Computed values

r2SCAN on r2SCAN+rVV10 geometries predicts that a surface Cu atom (bonded to 9 Cu, and to 2 O and Ru of the adsorbate; 0.2 Å below the adsorbate-free surface's top heavy atom) beside the adsorbed product of the step RuO4 → RuO3* + O* on bare Cu(111) slab (1.14 nm⁻² coverage) (remark: the product may have lower forms) has a net Bader charge of the copper atom in the ground state of 0.23 e and a Bader atomic charge q(Cu) in the core-hole final state, hole charge counted of 0.73 e.

r2SCAN+rVV10//rev-vdW-DF2 predicts that the reaction MoBr2* → MoBr* + Br* on Si-terminated tetragonal MoSi2(112) (remark: this method puts whole depositions too far uphill) has a ΔrE for separately adsorbed species of 0.02 eV.

HSE06 on r2SCAN geometries predicts that an O atom (neighbours Ga at 1.89 Å (which has 4 O), Zn at 1.95 Å (4 O), In at 2.18 Å (5 O), Zn at 2.21 Å (4 O); 2.48 Å from the defect) at an O vacancy holding one H (charge +1; as H on metal; the missing O was bonded to 1 Ga and 2 Zn; nearest metals Zn at 2.1 Å, Ga at 2.2 Å, Zn at 2.5 Å, Zn at 3.3 Å and Ga at 3.8 Å) in amorphous InGaZnO4 of low density (5.53 g/cm³) (remark: such values missed their lab check; a learned potential made the glass; includes a lasting rearrangement of the glass) has a ¹⁷O QCC (C_Q) of 2.82 MHz and a η (EFG) of 0.82.

HSE06 on r2SCAN geometries predicts that Al solute atom at an Ga lattice site near the I1 SF on (0001) of GaN in P63mc (q = 0) (remark: not checked against measurements) has an E_seg at the site nearest the fault plane, negative for binding of 0.001 eV and a minimum segregation energy among sites near the fault, negative if attractive of 0.000 eV.